DFT results

Q: What does GGA-PBEsol give for Al4N3As (space group Cm, no. 8)?
A: The V/N is 13.0 Å³/atom.